Relaxed structures from a DFT study of these cases:
- the Σ51 (117)[1-10] symmetric tilt grain boundary in fcc Cu; pulled along its normal at 0 K with the lateral lattice held, 48-site bicrystal 2.5 Å across at its narrowest with boundaries 12 Å apart
- a perfect crystal of fcc Cu; pulled normal to (117) at 0 K with the lateral lattice held and no shear, in its smallest cell

They can include metastable forms, forms that only their symmetry keeps from distorting, and reference structures, such as a clean host or a free molecule. Many lattices were held, and may come from another functional. Learned potentials proposed many of the starting structures, and made any amorphous part.

A periodic cell (48 Cu atoms), relaxed in RPBE with the lattice held, which leaves a tensile stress of 4.5 GPa along z:
48
Lattice="2.6022 0 0 1.3011 9.2917 0 0 0 26.0299" pbc="T T T"
Cu 1.949 8.547 0.695
Cu 1.952 4.508 1.07
Cu 0.645 1.966 1.177
Cu 3.251 6.834 2.217
Cu 1.948 0.23 2.722
Cu 1.947 2.799 3.222
Cu 1.948 5.262 3.752
Cu 1.949 7.847 4.283
Cu 0.648 1.121 4.819
Cu 0.647 3.64 5.347
Cu 3.248 6.196 5.854
Cu 3.249 8.778 6.398
Cu 1.95 1.999 6.974
Cu 1.949 4.526 7.44
Cu 1.947 7.134 7.927
Cu 0.648 0.382 8.601
Cu 0.648 2.87 9.118
Cu 3.25 5.499 9.451
Cu 3.25 7.964 10.05
Cu 1.949 1.228 10.908
Cu 1.948 4.017 11.052
Cu 3.247 6.063 12.011
Cu 1.949 8.421 12.187
Cu 0.647 2.75 12.758
Cu 1.948 0.736 13.709
Cu 1.945 4.772 14.086
Cu 3.252 7.319 14.192
Cu 0.646 2.449 15.232
Cu 1.949 9.055 15.737
Cu 1.949 6.485 16.237
Cu 1.948 4.022 16.767
Cu 1.948 1.437 17.299
Cu 3.249 8.162 17.834
Cu 3.249 5.644 18.361
Cu 0.648 3.088 18.869
Cu 0.648 0.505 19.414
Cu 1.947 7.285 19.989
Cu 1.947 4.759 20.455
Cu 1.949 2.15 20.942
Cu 3.248 8.902 21.616
Cu 3.248 6.414 22.132
Cu 0.647 3.784 22.466
Cu 0.646 1.319 23.066
Cu 1.947 8.055 23.923
Cu 1.949 5.266 24.066
Cu 0.65 3.22 25.024
Cu 1.947 0.862 25.203
Cu 3.25 6.533 25.773

A periodic cell (48 Cu atoms), relaxed in RPBE with the lattice held, which leaves a tensile stress of 7.9 GPa along z:
48
Lattice="2.6022 0 0 1.3011 9.2917 0 0 0 26.788" pbc="T T T"
Cu 1.954 8.563 0.705
Cu 1.958 4.506 1.146
Cu 0.648 1.986 1.201
Cu 3.256 6.834 2.27
Cu 1.952 0.224 2.79
Cu 1.949 2.787 3.317
Cu 1.954 5.27 3.877
Cu 1.953 7.838 4.4
Cu 0.651 1.104 4.95
Cu 0.651 3.629 5.496
Cu 3.253 6.188 6.031
Cu 3.253 8.754 6.575
Cu 1.953 1.976 7.161
Cu 1.952 4.513 7.65
Cu 1.951 7.113 8.17
Cu 0.652 0.35 8.836
Cu 0.65 2.842 9.346
Cu 3.252 5.468 9.729
Cu 3.254 7.946 10.352
Cu 1.953 1.212 11.227
Cu 1.95 3.95 11.332
Cu 3.247 5.999 12.371
Cu 1.953 8.383 12.536
Cu 0.648 2.772 13.151
Cu 1.95 0.717 14.099
Cu 1.947 4.774 14.54
Cu 3.257 7.294 14.595
Cu 0.648 2.446 15.664
Cu 1.952 9.056 16.184
Cu 1.955 6.493 16.712
Cu 1.951 4.01 17.27
Cu 1.952 1.442 17.794
Cu 3.254 8.175 18.344
Cu 3.253 5.651 18.89
Cu 0.652 3.092 19.425
Cu 0.652 0.526 19.969
Cu 1.952 7.304 20.555
Cu 1.951 4.767 21.043
Cu 1.954 2.167 21.564
Cu 3.252 8.929 22.23
Cu 3.254 6.437 22.741
Cu 0.653 3.812 23.122
Cu 0.65 1.333 23.746
Cu 1.952 8.068 24.62
Cu 1.956 5.329 24.727
Cu 0.657 3.28 25.765
Cu 1.951 0.897 25.929
Cu 3.256 6.508 26.544

A periodic cell (48 Cu atoms), relaxed in RPBE with the lattice held, which leaves a tensile stress of 10.9 GPa along z:
48
Lattice="2.6022 0 0 1.3011 9.2917 0 0 0 27.5462" pbc="T T T"
Cu 1.955 8.57 0.72
Cu 0.644 1.993 1.231
Cu 1.955 4.499 1.224
Cu 3.26 6.824 2.325
Cu 1.951 0.21 2.862
Cu 1.944 2.769 3.415
Cu 1.957 5.27 4.003
Cu 1.952 7.826 4.52
Cu 0.648 1.086 5.083
Cu 0.65 3.615 5.649
Cu 3.252 6.177 6.207
Cu 3.251 8.733 6.751
Cu 1.951 1.957 7.354
Cu 1.95 4.502 7.86
Cu 1.949 7.095 8.407
Cu 0.653 0.325 9.066
Cu 0.647 2.825 9.584
Cu 3.247 5.444 10.001
Cu 3.254 7.939 10.649
Cu 1.955 1.195 11.549
Cu 1.946 3.902 11.62
Cu 3.245 5.942 12.747
Cu 1.952 8.356 12.884
Cu 0.649 2.817 13.544
Cu 1.947 0.717 14.491
Cu 1.947 4.788 14.998
Cu 3.259 7.293 15.005
Cu 0.642 2.461 16.099
Cu 1.952 9.076 16.634
Cu 1.959 6.516 17.188
Cu 1.944 4.016 17.776
Cu 1.95 1.46 18.293
Cu 3.255 8.199 18.856
Cu 3.251 5.671 19.422
Cu 0.65 3.109 19.98
Cu 0.652 0.553 20.524
Cu 1.95 7.327 21.127
Cu 1.951 4.783 21.633
Cu 1.954 2.191 22.18
Cu 3.251 8.96 22.838
Cu 3.253 6.461 23.358
Cu 0.655 3.841 23.774
Cu 0.649 1.346 24.422
Cu 1.944 8.09 25.322
Cu 1.956 5.382 25.394
Cu 0.657 3.339 26.517
Cu 1.95 0.927 26.658
Cu 3.254 6.472 27.317

A periodic cell (48 Cu atoms), relaxed in RPBE with the lattice held, which leaves a tensile stress of 13.2 GPa along z:
48
Lattice="2.6022 0 0 1.3011 9.2917 0 0 0 28.3043" pbc="T T T"
Cu 1.952 8.552 0.711
Cu 0.638 1.976 1.271
Cu 1.951 4.476 1.349
Cu 3.26 6.8 2.381
Cu 1.945 0.171 2.922
Cu 1.934 2.728 3.517
Cu 1.958 5.246 4.12
Cu 1.947 7.799 4.635
Cu 0.638 1.052 5.211
Cu 0.646 3.586 5.799
Cu 3.25 6.15 6.37
Cu 3.244 8.701 6.918
Cu 1.946 1.93 7.543
Cu 1.945 4.481 8.06
Cu 1.942 7.068 8.633
Cu 0.646 0.296 9.271
Cu 0.642 2.802 9.818
Cu 3.241 5.416 10.252
Cu 3.249 7.939 10.928
Cu 1.955 1.164 11.9
Cu 1.94 3.861 11.897
Cu 3.238 5.841 13.191
Cu 1.948 8.312 13.229
Cu 0.645 2.908 13.942
Cu 1.943 0.739 14.864
Cu 3.256 7.316 15.424
Cu 1.944 4.812 15.502
Cu 0.637 2.493 16.532
Cu 1.949 9.121 17.075
Cu 1.96 6.564 17.669
Cu 1.939 4.045 18.273
Cu 1.946 1.493 18.788
Cu 3.256 8.239 19.364
Cu 3.249 5.706 19.951
Cu 0.646 3.141 20.524
Cu 0.65 0.59 21.071
Cu 1.95 7.361 21.696
Cu 1.949 4.811 22.212
Cu 1.95 2.224 22.786
Cu 3.253 8.996 23.425
Cu 3.251 6.491 23.971
Cu 0.652 3.876 24.405
Cu 0.649 1.355 25.081
Cu 1.934 8.128 26.047
Cu 1.953 5.432 26.05
Cu 0.656 3.448 27.336
Cu 1.949 0.979 27.381
Cu 3.25 6.38 28.098

A periodic cell (48 Cu atoms), relaxed in RPBE with the lattice held, which leaves a tensile stress of 13.4 GPa along z:
48
Lattice="2.6022 0 0 1.3011 9.2917 0 0 0 29.0625" pbc="T T T"
Cu 1.95 8.694 0.818
Cu 0.634 2.108 1.352
Cu 1.948 4.641 1.506
Cu 3.258 6.927 2.452
Cu 1.943 0.296 3.013
Cu 1.929 2.848 3.623
Cu 1.961 5.376 4.213
Cu 1.947 7.921 4.738
Cu 0.633 1.175 5.314
Cu 0.646 3.718 5.9
Cu 3.255 6.273 6.489
Cu 3.239 8.801 7.016
Cu 1.944 2.066 7.631
Cu 1.952 4.628 8.175
Cu 1.945 7.159 8.835
Cu 0.639 0.394 9.261
Cu 0.647 2.958 9.857
Cu 3.247 5.47 10.466
Cu 3.244 8.144 11.107
Cu 1.948 3.776 12.141
Cu 1.96 1.011 12.793
Cu 1.951 8.07 13.609
Cu 3.244 5.545 13.804
Cu 0.655 2.85 14.33
Cu 1.945 0.595 15.362
Cu 3.259 7.18 15.892
Cu 1.948 4.647 16.047
Cu 0.638 2.364 16.991
Cu 1.952 8.995 17.555
Cu 1.961 6.442 18.164
Cu 1.935 3.914 18.753
Cu 1.951 1.369 19.277
Cu 3.258 8.116 19.854
Cu 3.247 5.572 20.44
Cu 0.645 3.018 21.028
Cu 0.654 0.489 21.556
Cu 1.949 7.226 22.17
Cu 1.945 4.664 22.715
Cu 1.952 2.131 23.371
Cu 3.253 8.896 23.803
Cu 3.247 6.336 24.4
Cu 0.651 3.819 25.004
Cu 0.649 1.149 25.643
Cu 1.948 5.515 26.673
Cu 1.936 8.269 27.306
Cu 1.943 1.212 28.134
Cu 0.652 3.739 28.323
Cu 3.241 6.439 28.858

A periodic cell (48 Cu atoms), relaxed in RPBE with the lattice held, which leaves a tensile stress of 13.8 GPa along z:
48
Lattice="2.6022 0 0 1.3011 9.2917 0 0 0 29.4416" pbc="T T T"
Cu 1.945 8.716 0.877
Cu 0.631 2.132 1.4
Cu 1.942 4.673 1.561
Cu 3.253 6.947 2.497
Cu 1.941 0.317 3.069
Cu 1.925 2.867 3.681
Cu 1.957 5.4 4.268
Cu 1.943 7.945 4.798
Cu 0.632 1.198 5.38
Cu 0.642 3.741 5.965
Cu 3.251 6.295 6.556
Cu 3.237 8.82 7.083
Cu 1.942 2.088 7.703
Cu 1.948 4.653 8.246
Cu 1.942 7.177 8.926
Cu 0.636 0.413 9.326
Cu 0.647 2.986 9.937
Cu 3.242 5.475 10.549
Cu 3.241 8.174 11.21
Cu 1.947 3.789 12.294
Cu 1.951 0.952 13.049
Cu 1.948 8.02 13.822
Cu 3.243 5.5 14.061
Cu 0.652 2.827 14.522
Cu 1.943 0.57 15.609
Cu 3.254 7.153 16.132
Cu 1.947 4.607 16.294
Cu 0.637 2.338 17.227
Cu 1.947 8.966 17.799
Cu 1.956 6.415 18.412
Cu 1.934 3.884 19
Cu 1.946 1.338 19.53
Cu 3.253 8.087 20.113
Cu 3.246 5.543 20.696
Cu 0.64 2.989 21.285
Cu 0.649 0.464 21.816
Cu 1.947 7.195 22.434
Cu 1.94 4.632 22.976
Cu 1.947 2.106 23.658
Cu 3.251 8.87 24.057
Cu 3.243 6.298 24.665
Cu 0.646 3.807 25.277
Cu 0.647 1.112 25.94
Cu 1.943 5.498 27.011
Cu 1.933 8.323 27.759
Cu 1.939 1.259 28.532
Cu 0.646 3.781 28.765
Cu 3.236 6.452 29.238

A periodic cell (1 Cu atom), relaxed in r2SCAN with the lattice held, which leaves a tensile stress of 0.8 GPa along z:
1
Lattice="-2.5334 0 0 1.2667 1.5964 -1.5051 0 -2.4833 -0.5017" pbc="T T T"
Cu 0 0 0

A periodic cell (1 Cu atom), relaxed in r2SCAN with the lattice held, which leaves a tensile stress of 6.2 GPa along z:
1
Lattice="-2.5334 0 0 1.2667 1.5964 -1.5502 0 -2.4833 -0.5167" pbc="T T T"
Cu 0 0 0

A periodic cell (1 Cu atom), relaxed in r2SCAN with the lattice held, which leaves a tensile stress of 10.9 GPa along z:
1
Lattice="-2.5334 0 0 1.2667 1.5964 -1.5954 0 -2.4833 -0.5318" pbc="T T T"
Cu 0 0 0

A periodic cell (1 Cu atom), relaxed in r2SCAN with the lattice held, which leaves a tensile stress of 14.9 GPa along z:
1
Lattice="-2.5334 0 0 1.2667 1.5964 -1.6405 0 -2.4833 -0.5468" pbc="T T T"
Cu 0 0 0

A periodic cell (1 Cu atom), relaxed in r2SCAN with the lattice held, which leaves a tensile stress of 18.0 GPa along z:
1
Lattice="-2.5334 0 0 1.2667 1.5964 -1.6857 0 -2.4833 -0.5619" pbc="T T T"
Cu 0 0 0

A periodic cell (1 Cu atom), relaxed in r2SCAN with the lattice held, which leaves a tensile stress of 20.6 GPa along z:
1
Lattice="-2.5334 0 0 1.2667 1.5964 -1.7308 0 -2.4833 -0.5769" pbc="T T T"
Cu 0 0 0

A periodic cell (1 Cu atom), relaxed in r2SCAN with the lattice held, which leaves a tensile stress of 22.6 GPa along z:
1
Lattice="-2.5334 0 0 1.2667 1.5964 -1.776 0 -2.4833 -0.592" pbc="T T T"
Cu 0 0 0

A periodic cell (1 Cu atom), relaxed in r2SCAN with the lattice held, which leaves a tensile stress of 24.2 GPa along z:
1
Lattice="-2.5334 0 0 1.2667 1.5964 -1.8211 0 -2.4833 -0.607" pbc="T T T"
Cu 0 0 0

A periodic cell (1 Cu atom), relaxed in r2SCAN with the lattice held, which leaves a tensile stress of 25.2 GPa along z:
1
Lattice="-2.5334 0 0 1.2667 1.5964 -1.8663 0 -2.4833 -0.6221" pbc="T T T"
Cu 0 0 0

A periodic cell (1 Cu atom), relaxed in r2SCAN with the lattice held, which leaves a tensile stress of 25.7 GPa along z:
1
Lattice="-2.5334 0 0 1.2667 1.5964 -1.9115 0 -2.4833 -0.6372" pbc="T T T"
Cu 0 0 0

A periodic cell (1 Cu atom), relaxed in r2SCAN with the lattice held, which leaves a tensile stress of 25.9 GPa along z:
1
Lattice="-2.5334 0 0 1.2667 1.5964 -1.9566 0 -2.4833 -0.6522" pbc="T T T"
Cu 0 0 0

A periodic cell (1 Cu atom), relaxed in r2SCAN with the lattice held, which leaves a tensile stress of 26.0 GPa along z:
1
Lattice="-2.5334 0 0 1.2667 1.5964 -2.0018 0 -2.4833 -0.6673" pbc="T T T"
Cu 0 0 0

A periodic cell (1 Cu atom), relaxed in r2SCAN with the lattice held, which leaves a tensile stress of 25.8 GPa along z:
1
Lattice="-2.5334 0 0 1.2667 1.5964 -2.0469 0 -2.4833 -0.6823" pbc="T T T"
Cu 0 0 0

A periodic cell (1 Cu atom), relaxed in r2SCAN with the lattice held, which leaves a tensile stress of 25.6 GPa along z:
1
Lattice="-2.5334 0 0 1.2667 1.5964 -2.0921 0 -2.4833 -0.6974" pbc="T T T"
Cu 0 0 0

A periodic cell (1 Cu atom), relaxed in r2SCAN with the lattice held, which leaves a tensile stress of 25.2 GPa along z:
1
Lattice="-2.5334 0 0 1.2667 1.5964 -2.1372 0 -2.4833 -0.7124" pbc="T T T"
Cu 0 0 0

A periodic cell (1 Cu atom), relaxed in r2SCAN with the lattice held, which leaves a tensile stress of 25.9 GPa along z:
1
Lattice="-2.5334 0 0 1.2667 1.5964 -2.013 0 -2.4833 -0.671" pbc="T T T"
Cu 0 0 0

A periodic cell (1 Cu atom), relaxed in PBEsol with the lattice held, which leaves a tensile stress of 0.8 GPa along z:
1
Lattice="-2.5238 0 0 1.2619 1.5903 -1.4994 0 -2.4738 -0.4998" pbc="T T T"
Cu 0 0 0

A periodic cell (1 Cu atom), relaxed in PBEsol with the lattice held, which leaves a tensile stress of 6.4 GPa along z:
1
Lattice="-2.5238 0 0 1.2619 1.5903 -1.5444 0 -2.4738 -0.5148" pbc="T T T"
Cu 0 0 0

A periodic cell (1 Cu atom), relaxed in PBEsol with the lattice held, which leaves a tensile stress of 11.3 GPa along z:
1
Lattice="-2.5238 0 0 1.2619 1.5903 -1.5893 0 -2.4738 -0.5298" pbc="T T T"
Cu 0 0 0

A periodic cell (1 Cu atom), relaxed in PBEsol with the lattice held, which leaves a tensile stress of 15.3 GPa along z:
1
Lattice="-2.5238 0 0 1.2619 1.5903 -1.6343 0 -2.4738 -0.5448" pbc="T T T"
Cu 0 0 0

A periodic cell (1 Cu atom), relaxed in PBEsol with the lattice held, which leaves a tensile stress of 18.6 GPa along z:
1
Lattice="-2.5238 0 0 1.2619 1.5903 -1.6793 0 -2.4738 -0.5598" pbc="T T T"
Cu 0 0 0

A periodic cell (1 Cu atom), relaxed in PBEsol with the lattice held, which leaves a tensile stress of 21.3 GPa along z:
1
Lattice="-2.5238 0 0 1.2619 1.5903 -1.7243 0 -2.4738 -0.5748" pbc="T T T"
Cu 0 0 0

A periodic cell (1 Cu atom), relaxed in PBEsol with the lattice held, which leaves a tensile stress of 23.4 GPa along z:
1
Lattice="-2.5238 0 0 1.2619 1.5903 -1.7693 0 -2.4738 -0.5898" pbc="T T T"
Cu 0 0 0

A periodic cell (1 Cu atom), relaxed in PBEsol with the lattice held, which leaves a tensile stress of 25.0 GPa along z:
1
Lattice="-2.5238 0 0 1.2619 1.5903 -1.8142 0 -2.4738 -0.6047" pbc="T T T"
Cu 0 0 0

A periodic cell (1 Cu atom), relaxed in PBEsol with the lattice held, which leaves a tensile stress of 26.0 GPa along z:
1
Lattice="-2.5238 0 0 1.2619 1.5903 -1.8592 0 -2.4738 -0.6197" pbc="T T T"
Cu 0 0 0

A periodic cell (1 Cu atom), relaxed in PBEsol with the lattice held, which leaves a tensile stress of 26.7 GPa along z:
1
Lattice="-2.5238 0 0 1.2619 1.5903 -1.9042 0 -2.4738 -0.6347" pbc="T T T"
Cu 0 0 0

A periodic cell (1 Cu atom), relaxed in PBEsol with the lattice held, which leaves a tensile stress of 26.9 GPa along z:
1
Lattice="-2.5238 0 0 1.2619 1.5903 -1.9492 0 -2.4738 -0.6497" pbc="T T T"
Cu 0 0 0

A periodic cell (1 Cu atom), relaxed in PBEsol with the lattice held, which leaves a tensile stress of 26.9 GPa along z:
1
Lattice="-2.5238 0 0 1.2619 1.5903 -2.0391 0 -2.4738 -0.6797" pbc="T T T"
Cu 0 0 0

A periodic cell (1 Cu atom), relaxed in PBEsol with the lattice held, which leaves a tensile stress of 26.7 GPa along z:
1
Lattice="-2.5238 0 0 1.2619 1.5903 -2.0841 0 -2.4738 -0.6947" pbc="T T T"
Cu 0 0 0

A periodic cell (1 Cu atom), relaxed in PBEsol with the lattice held, which leaves a tensile stress of 26.4 GPa along z:
1
Lattice="-2.5238 0 0 1.2619 1.5903 -2.1291 0 -2.4738 -0.7097" pbc="T T T"
Cu 0 0 0

A periodic cell (1 Cu atom), relaxed in PBEsol with the lattice held, which leaves a tensile stress of 27.0 GPa along z:
1
Lattice="-2.5238 0 0 1.2619 1.5903 -2.0054 0 -2.4738 -0.6685" pbc="T T T"
Cu 0 0 0

A periodic cell (1 Cu atom), relaxed in RPBE with the lattice held, which leaves a tensile stress of 0.7 GPa along z:
1
Lattice="-2.6022 0 0 1.3011 1.6397 -1.5459 0 -2.5507 -0.5153" pbc="T T T"
Cu 0 0 0

A periodic cell (1 Cu atom), relaxed in RPBE with the lattice held, which leaves a tensile stress of 4.9 GPa along z:
1
Lattice="-2.6022 0 0 1.3011 1.6397 -1.5923 0 -2.5507 -0.5308" pbc="T T T"
Cu 0 0 0

A periodic cell (1 Cu atom), relaxed in RPBE with the lattice held, which leaves a tensile stress of 8.5 GPa along z:
1
Lattice="-2.6022 0 0 1.3011 1.6397 -1.6387 0 -2.5507 -0.5462" pbc="T T T"
Cu 0 0 0

A periodic cell (1 Cu atom), relaxed in RPBE with the lattice held, which leaves a tensile stress of 11.5 GPa along z:
1
Lattice="-2.6022 0 0 1.3011 1.6397 -1.6851 0 -2.5507 -0.5617" pbc="T T T"
Cu 0 0 0

A periodic cell (1 Cu atom), relaxed in RPBE with the lattice held, which leaves a tensile stress of 13.9 GPa along z:
1
Lattice="-2.6022 0 0 1.3011 1.6397 -1.7314 0 -2.5507 -0.5771" pbc="T T T"
Cu 0 0 0

A periodic cell (1 Cu atom), relaxed in RPBE with the lattice held, which leaves a tensile stress of 15.9 GPa along z:
1
Lattice="-2.6022 0 0 1.3011 1.6397 -1.7778 0 -2.5507 -0.5926" pbc="T T T"
Cu 0 0 0

A periodic cell (1 Cu atom), relaxed in RPBE with the lattice held, which leaves a tensile stress of 17.5 GPa along z:
1
Lattice="-2.6022 0 0 1.3011 1.6397 -1.8242 0 -2.5507 -0.6081" pbc="T T T"
Cu 0 0 0

A periodic cell (1 Cu atom), relaxed in RPBE with the lattice held, which leaves a tensile stress of 18.6 GPa along z:
1
Lattice="-2.6022 0 0 1.3011 1.6397 -1.8706 0 -2.5507 -0.6235" pbc="T T T"
Cu 0 0 0

A periodic cell (1 Cu atom), relaxed in RPBE with the lattice held, which leaves a tensile stress of 19.3 GPa along z:
1
Lattice="-2.6022 0 0 1.3011 1.6397 -1.917 0 -2.5507 -0.639" pbc="T T T"
Cu 0 0 0

A periodic cell (1 Cu atom), relaxed in RPBE with the lattice held, which leaves a tensile stress of 19.7 GPa along z:
1
Lattice="-2.6022 0 0 1.3011 1.6397 -1.9633 0 -2.5507 -0.6544" pbc="T T T"
Cu 0 0 0

A periodic cell (1 Cu atom), relaxed in RPBE with the lattice held, which leaves a tensile stress of 19.9 GPa along z:
1
Lattice="-2.6022 0 0 1.3011 1.6397 -2.0097 0 -2.5507 -0.6699" pbc="T T T"
Cu 0 0 0

A periodic cell (1 Cu atom), relaxed in RPBE with the lattice held, which leaves a tensile stress of 19.8 GPa along z:
1
Lattice="-2.6022 0 0 1.3011 1.6397 -2.1025 0 -2.5507 -0.7008" pbc="T T T"
Cu 0 0 0

A periodic cell (1 Cu atom), relaxed in RPBE with the lattice held, which leaves a tensile stress of 19.6 GPa along z:
1
Lattice="-2.6022 0 0 1.3011 1.6397 -2.1489 0 -2.5507 -0.7163" pbc="T T T"
Cu 0 0 0

A periodic cell (1 Cu atom), relaxed in RPBE with the lattice held, which leaves a tensile stress of 19.2 GPa along z:
1
Lattice="-2.6022 0 0 1.3011 1.6397 -2.1952 0 -2.5507 -0.7317" pbc="T T T"
Cu 0 0 0

A periodic cell (1 Cu atom), relaxed in RPBE with the lattice held, which leaves a tensile stress of 19.8 GPa along z:
1
Lattice="-2.6022 0 0 1.3011 1.6397 -2.0793 0 -2.5507 -0.6931" pbc="T T T"
Cu 0 0 0

A periodic cell (1 Cu atom), relaxed in RPBE with the lattice held, which leaves a tensile stress of 19.9 GPa along z:
1
Lattice="-2.6022 0 0 1.3011 1.6397 -2.0677 0 -2.5507 -0.6892" pbc="T T T"
Cu 0 0 0
